Calculations on Li7VAs4 (lithium vanadium arsenide) in C2/c, monoclinic with PBEsol yield a shortest distance from Li to its first shell of neighbours of 2.532 Å and a longest distance from Li to its first shell of neighbours of 3.084 Å.
Calculations on Co3NiSi8 in Pm-3m with PW91 (remark: doubtful) yield a density of states within about 0.4 eV of the Fermi level of 0.301 states/eV per atom.
Calculations on Sc2Cd3SnO8 (scandium cadmium tin oxide) in Cm, monoclinic with r2SCAN yield a shortest distance from O to its first shell of neighbours of 1.975 Å and a longest distance from O to its first shell of neighbours of 2.391 Å.
With PET-OMAD-S (machine-learned potential), we obtain for Na2TiWO6 (sodium titanium tungsten oxide) in R3, rhombohedral a lowest optical phonon at the zone centre (negative if imaginary) of 68.56 cm⁻¹.
With PET-OMAD-S (machine-learned potential), we obtain for antifluorite K2O in Fm-3m (+1.6% uniaxial strain along [111], other dimensions held) a lowest optical phonon at the zone centre (negative if imaginary) of 149.8 cm⁻¹.
With PBE, we obtain for Ta3Ge2Si4 in C2, monoclinic (-2% uniaxial deformation along [100]) a volume of 15.0 Å³ per atom.
Calculations on RbSnClI2 in P4/mmm, tetragonal (pressure: 4 GPa) with PBEsol+D3(BJ) yield a volume of 34.5 Å³ per atom.
With RPBE, we obtain for Ni2HfMnO6 (nickel hafnium manganese oxide) in R3, rhombohedral (remark: not the ground state; doubtful) a volume of 10.8 Å³ per atom.
Calculations on the Mn-Pd-Ag compound Mn2Pd3Ag3 in I4mm, tetragonal (-1.5% uniaxial deformation along [001]) with SevenNet-l3i5 (machine-learned potential) yield a volume of 16.1 Å³ per atom.
With HSE06, we obtain for CaVAsO6 in Cm, monoclinic (-0.5% equibiaxial strain in (001)) a calculated band gap of 3.87 eV.
Calculations on Ti2RuIrO8 (titanium ruthenium iridium oxide) in Cmm2, orthorhombic (-3% uniaxial deformation along [010]) with revTPSS yield a calculated band gap of 0.00 eV.
With PBEsol, we obtain for BaCaCd2Si2 in Pmm2 a formation energy of -0.31 eV per atom.
Calculations on ScAlN2 in P4/mmm with PBE0 yield a calculated band gap of 2.55 eV.
Calculations on CuPt-type In0.5Ga0.5As with PBE0 yield a calculated smallest direct gap of 1.112 eV. As measured, In0.5Ga0.5As (alloy, F-43m) has a band gap of 0.81 eV.
Calculations on TiNbO4 (titanium niobium oxide) in I-4m2, tetragonal (+3.6% equibiaxial strain in (001)) with CHGNet 0.3.0 (machine-learned potential) yield a volume of 12.8 Å³ per atom.
With PBE, we obtain for Hf2TaS5Se in P3m1, trigonal (+3% uniaxial deformation along [1-100]) a density of states within about 0.2 eV of the Fermi level of 0.278 states/eV per atom.
Calculations on the Lu-Y-Os-Mg compound LuYOsMg in F-43m, cubic with PBEsol yield a formation energy of -0.16 eV per atom.
Calculations on Te3MoO12 in R-3 (+1% biaxial strain in the (0001) plane) with optB88-vdW yield an electron effective mass of 0.58 electron masses.
With r2SCAN, we obtain for TaSbO5 in I4mm, tetragonal (pressure: 6 GPa) a calculated smallest direct gap of 2.574 eV.
With r2SCAN, we obtain for ordered Sn0.5Ge0.4Si0.1 in Cm, monoclinic (+2% uniaxial deformation along [010]) a lattice constant a of 14.24 Å, a lattice constant b of 4.392 Å, a lattice constant c of 10.51 Å, a density of 5.301 g/cm³, a mean distance to the nearest neighbour of 2.553 Å and a shortest distance from Sn to its first shell of neighbours of 2.622 Å.
Calculations on the Th-Ni-Pb compound ThNiPb in P-62m, hexagonal with PET-OMat-S (machine-learned potential) yield a bulk modulus of 92 GPa.
Calculations on Cu2InGaO4 (copper indium gallium oxide) in Imm2, orthorhombic with r2SCAN yield an electron effective mass of 0.47 electron masses.
Calculations on wurtzite Si0.5Ge0.5 with LDA yield a shear modulus (Hill average) of 61.21 GPa, a Young's modulus (Hill average) of 148.4 GPa, an energy relative to the Pm structure of 6.84 meV/atom, a Poisson's ratio (Hill average) of 0.212 and a Vickers hardness (empirical estimate) of 9.243 GPa.
Calculations on the Mn-Co-Pt-Pd compound MnCoPtPd in Pmmm, orthorhombic with MACE-MPA-0 (machine-learned potential) yield a volume of 14.1 Å³ per atom.
Calculations on MoNi in P4/mmm with PBEsol yield a density of states within about 0.2 eV of the Fermi level of 1.055 states/eV per atom, a spin polarisation near the Fermi level of -8.01 % and a largest spin moment on one atom of 0.102 μB.
Calculations on WV3As4 (tungsten vanadium arsenide) in P-3m1, trigonal with PBE yield a calculated band gap of 0.00 eV.
Calculations on GeHf5N8 in R-3m with PBEsol yield a volume of 12.5 Å³ per atom.
Calculations on WSe3 (tungsten selenide) in Pbca, orthorhombic with PBE yield a formation energy of -0.13 eV per atom.
With PBE, we obtain for a 2D sheet of PtZrSSe3 (ε_biax = -1.5% in plane) (remark: doubtful) an electron affinity of 4.79 eV.
Calculations on the Ir-Pt compound IrPt7 in Cmmm, orthorhombic (-1% equibiaxial strain in (001)) with PBE yield a calculated band gap of 0.00 eV.
With r2SCAN+rVV10, we obtain for CdZnSSe in P3m1, trigonal a hole mass (harmonic mean over directions) of 0.384 m_e.
Calculations on InGaSb2 in P3m1 with PBEsol yield a shear modulus (Hill average) of 23.47 GPa, a Young's modulus (Hill average) of 60.16 GPa, an elastic constant C11 of 78.45 GPa, an elastic constant C12 of 32.10 GPa, an elastic constant C13 of 23.85 GPa and an elastic constant C33 of 97.28 GPa.